DFT results

According to r2SCAN0, HfZrN2O (space group I4mm) (at 6 GPa) has a calculated bandgap energy of 4.0 eV. At the HSE06+BSE level, triclinic CaGe2O5 (biaxially strained by +2% in the (100) plane) shows a real part of the complex refractive index at 589 nm with excitonic effects of 1.909.